Calculated properties

Hole carriers in Ba₂BrP₇ in P2₁/m was studied in HSE06 with spin–orbit coupling, where its Seebeck coefficient at 300 K (doping 1e+18 per cm³) equals 549 μV/K, its Seebeck coefficient at 300 K (doping 1e+19 per cm³) equals 351 μV/K, its Seebeck coefficient at 300 K (doping 1e+20 per cm³) equals 165 μV/K and its Seebeck coefficient at 300 K (doping 1e+21 per cm³) equals 45 μV/K. ordered ZnSiAs₀.₅P₁.₅ in C2 (temp. 300 K) was studied in DFT-r2SCAN, where its median free path (heat carriers) equals 430 nm, its median speed (heat carriers) equals 3.5 km/s and its median lifetime (heat carriers) equals 110 ps.